formula	symmetry	functional	result
tetragonal tin dioxide (100) with a hexagonal molybdenum disulfide (0001) overlayer, coincidence cell 2	-	r²SCAN+rVV10 with HSE06 band edges	valence offset (film less substrate) 2.98 eV; conduction offset (film less substrate) 1.57 eV
V2C	Pbcn, No. 60	r²SCAN+rVV10	work of adhesion to Mg(0001) by r2SCAN+rVV10 2.68 J/m²